Calculated properties

compound	functional	VBO (SiO$_2$ relative to LaBO$_3$) [eV]	CBO (SiO$_2$ relative to LaBO$_3$) [eV]
P3221 SiO2(10-10) on Pnma LaBO3(100)	r²SCAN+rVV10 with HSE06 band edges	-0.778	0.352